Computed values

SnS2, sheet by PBE -> EA 5.3 eV
Ga₆Te₃Se₂S, 2D slab, +2% biaxial strain in its plane by LDA (remark: doubtful) -> EA 4.5 eV
InSe, 2D slab, -2% biaxial strain in its plane by PBE -> EA 4.3 eV
Sn₃Se₅S, 2D slab, +1% biaxial strain in its plane by revPBE (remark: doubtful) -> EA 5.2 eV
ordered Hf₀.₅Ti₀.₅AsBr, 2D slab by LAK (remark: doubtful) -> EA 3.7 eV
ordered PbSnI₃.₅Br₀.₅, 2D slab, +2% biaxial strain in its plane by HSE06 -> EA 4.0 eV
Sb2S3, sheet, +1.6% uniaxial strain along a shortest lattice vector, other dimensions held by SCAN -> EA 5.3 eV
NiO₈F₂, 2D slab by PBE -> EA 7.0 eV
Sn₂GeMgO₄, 2D slab, -0.8% uniaxial strain along a shortest lattice vector by PBEsol (remark: doubtful) -> EA 2.2 eV
Bi₂Se₂Te, 2D slab, +1.6% biaxial strain in its plane by HSE06@PBE -> EA 4.7 eV
ZnSn₃O₄, 2D slab by PBEsol+U (remark: doubtful) -> EA 2.8 eV
GaS, 2D slab by PBE (remark: doubtful) -> EA 3.8 eV
ZrSn2S6, sheet, on the lattice of TiSn2S6 by HSE03 -> EA 5.5 eV
SnGeRhVTe₆, 2D slab, +1.2% biaxial strain in its plane by HSE06 (remark: doubtful) -> EA 4.3 eV
InGaS2, sheet, on the lattice of InGaSe2 by HSE03 -> EA 4.9 eV
BN, 2D slab, +1% biaxial strain in its plane by r2SCAN -> EA 0.8 eV
ScBiSb₂Te₆, 2D slab, +1.5% biaxial strain in its plane by r2SCAN (remark: doubtful) -> EA 4.0 eV
SnSe, sheet, +0.75% biaxial strain in its plane by PBE -> EA 3.5 eV
BiSbTe₃, 2D slab by PBE -> EA 4.4 eV
GeBi₂Te₄, 2D slab, +1% uniaxial strain along a shortest lattice vector by PBEsol -> EA 4.3 eV
InS, sheet by HSE06 -> EA 4.3 eV
CdI₂, 2D slab by PBEsol+D3(BJ)+SOC -> EA 3.4 eV
MoS2, sheet by revPBE -> EA 4.3 eV
Bi2S3, sheet by PBEsol -> EA 5.4 eV